First-principles data

C14H20FNOS (P21) | r2SCAN+rVV10 | elastic constant (C46) 0.8 GPa
FePt4 (C2) | r2SCAN | elastic constant (C46) 13.2 GPa
PdRhTi2 (P4/mmm) | r2SCAN | elastic constant (C11) 233 GPa | elastic constant (C12) 156 GPa | elastic constant (C13) 155 GPa | elastic constant (C33) 270 GPa | elastic constant (C44) 74.0 GPa | elastic constant (C66) 95.6 GPa
BeGeN2 (Pna21) | r2SCAN | elastic constant (C44) 138 GPa | elastic constant (C55) 133 GPa | elastic constant (C66) 161 GPa